Computed values

When substitutional W on the Zn site (W_{Zn}) in Zn₄SeS₃ [P-43m, #215] (ordered compound, μi set to the pure elements) is calculated with r2SCAN with HSE06 band edges (remark: not checked against measurements), the formation energy for EF in the middle of the band gap is 4.06 eV and the ground-state defect charge for EF − EV = Eg/2 is 2 e.
We ran r2SCAN+rVV10 on the band of the antisymmetric C-H stretch of CH3 bonded to C (mixed with the antisymmetric C-H stretch of CH3 bonded to N; 3 modes per cell) at the reacting site before the step (O)2Hf(NEtMe)2* + H2O → (O)2Hf(NEtMe)(OH)* + HNEtMe (earlier: Hf(NEtMe)4 binds at O-H and loses NEtMe as HNEtMe, then the grafted group loses NEtMe as HNEtMe to another O-H) on amorphous SiO2 with 4.1 OH per nm² (1.5 nm² cell) (remark: one small patch, and a learned potential made the glass) and found that its average length of the stretching bonds is 1.092 Å and its Cartesian force constant of the bonded pair projected onto the bond axis is 30.1 eV/Å².
We ran hybrid DFT (HSE06) on a C dangling bond (backed by three Si, a C adatom over a second-layer C) with added Cl near the interface of SiO2 on the polar faces of 4H-SiC (depth 0.4 Å from interface 1 into amorphous SiO₂, 4H-SiC Si face (0001)) (remark: one site in one model; shallow levels aren't counted; a lower structure may be missing; the passivant also bonds to other atoms; the defect moves or rebonds away from this site) and found that its favoured charge state with the Fermi energy at the 4H-SiC VBM is 2 e and its defect charge state with the Fermi level at the conduction band edge of 4H-SiC is 0.00 e.
When substitutional Cu on the Al site (Cu_{Al}) in YAG (yttrium aluminum garnet) [Ia-3d, #230] (at the 16a Wyckoff position with 6 O nearest neighbours, average distance 1.92 Å) is calculated with hybrid DFT (HSE06) (remark: this method missed its lab check on levels), the ZPL position for electron capture by a center of charge 0 is 3.81 eV, the lattice reorganization energy λ (e⁻ capture, initial q = 0) is 1.22 eV, the mean energy of the phonons coupled to electron capture by a center of charge 0 is 75 meV, the Huang–Rhys factor (lower bound) for electron capture in the 0 charge state is 16.2, the classical energy barrier to non-radiative electron capture by the defect in charge state 0 is 1.37 eV and the photoluminescence peak energy for radiative recombination of a conduction-band electron with the defect in charge state 0 is 2.59 eV.
We ran hybrid DFT (HSE06) on an O vacancy near the interface of orthorhombic Hf₀.₅Zr₀.₅O₂(100) on amorphous Al₂O₃ (1.9 Å from interface 2 in a-Al₂O₃, coordinated by 3 Al) (remark: one site in one model; a metastable level; not converged with the cell's size; this method missed its lab check) and found that its (+1/0) charge transition level above the VBM of orthorhombic Hf₀.₅Zr₀.₅O₂ is 3.01 eV, its (+1/0) transition level below the conduction band minimum of orthorhombic Hf₀.₅Zr₀.₅O₂ is 2.56 eV, its Et − Ev (+1/0), a-Al₂O₃ is 2.60 eV and its conduction band minimum of amorphous Al₂O₃ minus the (+1/0) charge transition level is 2.84 eV.
When the reaction CH4* → CH3* + H* on Si-terminated PtSi(011) (axes b < a < c) precovered with 3.8 CH3 per nm² (1.58 nm² surface supercell) is calculated with optB88-vdW//rev-vdW-DF2 (remark: the same calculation in rev-vdW-DF2 missed its lab check on clean surfaces' barriers), the transition-state energy relative to the adsorbed reactant is 1.54 eV, the reverse activation energy relative to the separately adsorbed products is 2.42 eV, the apparent activation barrier, referenced to the gas-phase reactant is 1.31 eV and the TS energy shift, covered minus clean surface, gas-referenced is 0.13 eV.
We ran DFT-PBEsol on the band of the symmetric N-C stretch of CH2 bonded to C and N (mixed with the C-C stretch of CH3 bonded to C; rock of CH3 bonded to C; the higher in wavenumber of 2 such; one mode per cell) at the reacting site after the step Si-H* + Hf(NEt2)4 → Si-Hf(NEt2)3* + HNEt2 on dimerized Si(100) slab (2×1 reconstruction, one terminal H per dimer atom) (1.2 nm² supercell) (remark: not checked against measurements; the product may have lower forms) and found that its infrared band strength per cell for out-of-plane polarisation is 0.1 km/mol.
We ran DFT (r2SCAN) on nitrogen vacancy near the Si₃N₄/Si(001) interface (2.3 Å from interface 2 in a-Si₃N₄, coordinated by 3 Si) (remark: one site in one model; includes a wider rearrangement of the stack; the carrier is trapped on other atoms nearby; its rebonding leaves an atom further out short of a bond; the same calculation in HSE06 missed its lab check) and found that its U_eff = E(q+1) + E(q−1) − 2E(q) at q = 0 is 0.21 eV.
When the reaction Ir(MeCp)(chd)* → Ir(chd)* + (MeCp)* on Ir(111) precovered with 5.6 CO per nm² (1.61 nm² cell, chd: 1,3-cyclohexadiene) is calculated with r2SCAN+rVV10//rev-vdW-DF2 (remark: this method puts whole depositions too far uphill; includes a transfer of charge that depends on the cell, and is probably overstated), the reaction energy with each species adsorbed separately is -3.10 eV.
When the overall reaction Mo(C₆H₆)₂(g) + 10 O₃(g) → Mo(s) + 12 CO₂(g) + 6 H₂O(g) is calculated with ωB97M-V with measured sublimation enthalpies (remark: this method missed its lab check), the reaction enthalpy at 298 K is -85.27 eV.
We ran DFT (r2SCAN) on an O atom (bonded to 1 Ga and 3 Zn; 2.83 Å from the defect) at interstitial H (charge +1; as a hydroxyl; nearest metals Zn at 2.2 Å, Zn at 2.4 Å, Ga at 2.4 Å, In at 2.7 Å and Zn at 2.8 Å) in amorphous 1:3:6 indium-gallium-zinc oxide (remark: not checked against measurements; a learned potential made the glass; without the cell's charged background, about 0.2 eV higher per unit of positive charge; with the core hole its sign may differ) and found that its initial-state O 1s binding energy relative to the average for oxygen in the defect-free film is 0.65 eV and its initial-state contribution to the O 1s binding energy shift, referenced to the same atom with no defect present is 0.05 eV.
We ran DFT (r2SCAN) on substitutional Zr on the Mg site (Zr_{Mg}) in MgZn₃Se₄ [P-43m, #215] (alloy with an ordered atomic arrangement) and found that its shortest Zr–Se bond length, q = +2 is 2.55 Å, its displacement of Zr from the lattice site in charge state +2 is 0.01 Å, its shortest Zr–Se bond length, q = +1 is 2.61 Å, its displacement of Zr from the lattice site in charge state +1 is 0.01 Å, its shortest Zr–Se bond length, q = 0 is 2.65 Å and its displacement of Zr from the lattice site in charge state 0 is 0.01 Å.
We ran DFT (r2SCAN) on a Zn atom (neighbours O at 1.96, 2.06, 2.12 and 2.22 Å; H at 1.73 Å; nearest metal In at 2.87 Å; 1.73 Å from the defect) at an O vacancy with one H 2.3 Å away (charge 0; as H on metal; the missing O was bonded to 2 In and 1 Ga; the metals nearest to the vacant site are Ga at 1.6 Å, In at 1.9 Å, In at 3.3 Å, In at 3.4 Å and Ga at 3.6 Å) in amorphous 2:3:1 indium-gallium-zinc oxide (remark: a learned potential made the glass; this form is never the stable one in HSE06) and found that its l = 0 component of the spin population in the atom's PAW augmentation sphere is 0.002 electrons, its p component of the local spin magnetization in the PAW sphere is 0.002 electrons and its d-orbital spin population in the atom's PAW sphere is 0.003 electrons.
When substitutional Mn on the B site (Mn_{B}) in cubic boron nitride (charge -1, spin 5/2, about Td symmetry, nucleus: N with 3 B at 1.50 Å and 1 Mn at 1.86 Å, 1.86 Å from the atom with the most spin, mean of 4 alike) is calculated with r2SCAN on HSE06 geometries, the ¹⁴N nuclear quadrupole coupling constant is -2.65 MHz and the atomic spin population (Voronoi partitioning) is 0.105 electrons.
We ran DD-PBE0 on HSE06 geometries on a complex of substitutional F on the O site and substitutional F on the O site (F_{O}–F_{O}) in hafnium zirconate [Pc, #7] (polar orthorhombic phase, Hf and Zr in alternate (001) planes, charge -1, spin 1/2, on the O site with 1 Hf and 2 Zr at a mean 2.11 Å and the O site with 1 Hf and 2 Zr at a mean 2.11 Å, about C1 symmetry, nucleus: O with 2 Hf at 2.12 to 2.23 Å and 2 Zr at 2.12 to 2.26 Å, 3.85 Å from the atom with the most spin) (remark: this charge is never the stable one) and found that its a_iso(¹⁷O) is -9.70 MHz, its uniaxial hyperfine constant b of the oxygen-17 nucleus (A∥ = a + 2b) is -3.93 MHz, its ¹⁷O quadrupole coupling constant is -1.54 MHz and its atomic spin population (Voronoi partitioning) is 0.059 electrons.
We ran HSE06 on r2SCAN geometries on a Zn atom (bonded to 4 O; 3.29 Å from the defect) at an O vacancy with one H 2.3 Å away (charge -1; as H on metal; the missing O was bonded to 1 Ga and 3 Zn; the metals nearest to the vacant site are Zn at 1.3 Å, Ga at 1.5 Å, Zn at 2.0 Å, Zn at 2.4 Å and Zn at 3.5 Å) in amorphous gallium zinc oxide with an atomic Ga:Zn ratio of 1:5 (remark: such values missed their lab check; a learned potential made the glass; metals trap two of the electrons, and in HSE06 such forms are almost never as stable as charge +1) and found that its zinc-67 quadrupolar coupling C_Q is 13.5 MHz.